DFT results

DFT (LDA) gives a neutral Ba interstitial in Cs2BaSn2Te4 [C2/m] (27-atom cell, from the pure elements) (remark: doubtful: it includes the strain energy of another functional's geometry) a formation energy of -1.02 eV.
DFT-PBEsol gives v_Cd^{0} (site 2 of 4) in ZnCdO2 [Cm, no. 8] (32-atom host supercell, chemical potentials taken from the elemental phases) a formation energy of 4.60 eV.
SevenNet-l3i5+D3(BJ) (machine-learned potential) predicts that v_Zn^{0} (site 2 of 2) in Zn3BeS2Se2 [Cmm2, no. 35] (32-atom host supercell, chemical potentials taken from the elemental phases) has a formation energy of 3.31 eV.
SevenNet-l3i5 (machine-learned potential) gives v_P^{0} (site 1 of 4) in GaIn2BP4 [Pm, no. 6] (32-atom host supercell, chemical potentials taken from the elemental phases) a formation energy of -0.56 eV.
DFT-PBEsol predicts that v_S^{0} (next to 1 Bi and 5 Sr) in BiSr3S4 [I4/mmm, no. 139] (32-atom host supercell, chemical potentials taken from the elemental phases) (remark: doubtful) has a formation energy of 2.78 eV.
r2SCAN+rVV10 predicts that a neutral Pb vacancy (next to 6 S) in Pb4S3Se [R-3m] (32-atom cell, from the pure elements) has a formation energy of 2.66 eV.
DFT-HSE06 gives Zr_i^{0} in AlZr4C3 [P6_3/mmc, no. 194] (48-atom host supercell, chemical potentials taken from the elemental phases) (remark: doubtful: it includes the strain energy of another functional's geometry) a formation energy of 0.50 eV.
rVV10 predicts that Hf_Zr^{0} in VZr2Hf2S10 [C2/m, no. 12] (30-atom host supercell, chemical potentials taken from the elemental phases) (remark: doubtful: the cells may differ in a second way, such as a distortion that only some of them made, so their differences needn't come from the stated change) has a formation energy of -0.04 eV.
DFT-PBEsol predicts that As_Sb^{0} (site 1 of 3) in Al2In2AsSb3 [P3m1, no. 156] (32-atom host supercell, chemical potentials taken from the elemental phases) has a formation energy of -0.27 eV.
DFT-PBEsol predicts that Al_Pt^{0} in Al2PtBa [Cmcm, no. 63] (32-atom host supercell, chemical potentials taken from the elemental phases) has a formation energy of 2.27 eV.
DFT-PBEsol predicts that v_Ga^{0} (next to 3 As and 1 P) in Al3Ga3PAs5 [Pmm2, no. 25] (24-atom host supercell, chemical potentials taken from the elemental phases) (remark: doubtful) has a formation energy of 3.63 eV.
DFT-HSE06 gives v_Ge^{0} (site 2 of 5) in Sn5Ge5Si6 [P1, no. 1] (32-atom host supercell, chemical potentials taken from the elemental phases) (remark: doubtful: it includes the strain energy of another functional's geometry) a formation energy of 1.28 eV.
DFT-r2SCAN gives v_Hf^{0} (site 2 of 2) in Al2InNiRh2Hf3 [Cm, no. 8] (27-atom host supercell, chemical potentials taken from the elemental phases) a formation energy of 3.48 eV.
BEEF-vdW predicts that v_Mg^{0} (9-fold site) in Ga2Mg4N [I4_1/amd, no. 141] (28-atom host supercell, chemical potentials taken from the elemental phases) (remark: doubtful: it includes the strain energy of another functional's geometry) has a formation energy of 1.14 eV.
DFT-r2SCAN gives v_Mo^{0} (site 3 of 3) in MnMo5Nb6 [Immm, no. 71] (24-atom host supercell, chemical potentials taken from the elemental phases) a formation energy of 2.74 eV.
TM gives v_Al^{0} in AlGaPt2Zr2 [P-6m2, no. 187] (36-atom host supercell, chemical potentials taken from the elemental phases) (remark: doubtful: it includes the strain energy of another functional's geometry) a formation energy of 2.71 eV.
DFT-PBEsol gives v_S^{0} (site 1 of 5) in a sheet of Mo3Ta2S10 (30-atom host supercell, chemical potentials taken from the elemental phases) (remark: doubtful: it relaxed to a cell whose proportions differ from the given one's by over 8%) a formation energy of 3.00 eV.
r2SCAN+rVV10+SOC predicts that a neutral Ag vacancy (next to 4 Ag and 6 Al) in YAg5Al7 [C2] (26-atom cell, from the pure elements) (remark: doubtful: it includes the strain energy of another functional's geometry) has a formation energy of 0.78 eV.
DFT-PBEsol gives Al_Sc^{0} (site 1 of 2) in Al2GaSc2N5 [Imm2, no. 44] (50-atom host supercell, chemical potentials taken from the elemental phases) a formation energy of 0.31 eV.
DFT-HSE06 predicts that v_Si^{0} (next to 6 Ni and 3 Ti) in NiTiSi [P-62m, no. 189] (27-atom host supercell, chemical potentials taken from the elemental phases) (remark: doubtful: it includes the strain energy of another functional's geometry) has a formation energy of 2.81 eV.
DFT-PBEsol predicts that v_Rb^{0} (6-fold site) in CrRb3H6 [Fm-3m, no. 225] (40-atom host supercell, chemical potentials taken from the elemental phases) has a formation energy of 2.00 eV.
DFT-HSE06 gives a neutral Hf interstitial in TlCuHfSe3 [Cmcm] (36-atom cell, from the pure elements) (remark: doubtful: it includes the strain energy of another functional's geometry) a formation energy of 2.06 eV.
PET-OMat-S (machine-learned potential) gives a neutral H interstitial in Hf3Ti2Se9Te [P3m1] (45-atom cell, from the pure elements) (remark: doubtful: it includes the strain energy of another functional's geometry) a formation energy of 0.68 eV.
PET-OMat-S (machine-learned potential) gives In_i^{0} in Al4InAu3Ca2 [P-4m2, no. 115] (30-atom host supercell, chemical potentials taken from the elemental phases) a formation energy of 1.38 eV.